Simulation summary

## Nb2Rh3Zn in P4/mmm, neutral Zn vacancy, 24-atom cell
DFT-HSE06 results
density of states within about 0.4 eV of the Fermi energy: 0.670 states/eV per atom

## Ag$_2$Au$_6$Al in Immm
DFT-PBEsol results
density of states within about 0.4 eV of the Fermi energy: 0.310 states/eV per atom
max. Γ phonon freq. (computed cell): 190.9 1/cm

## Mg$_3$Y$_3$RhCuZn in P3, substitutional Zr impurity at the Y site (Zr$_{Y}$), 1 in every 9 substituted
DFT-HSE06 results
density of states within about 0.4 eV of the Fermi energy: 0.648 states/eV per atom

## Sn$_4$Ge$_3$ in P1, neutral Ge vacancy (V$_{Ge}$) (site 6 of 6), supercell of 28 atoms
DFT-HSE06 results
density of states within about 0.4 eV of the Fermi energy: 0.229 states/eV per atom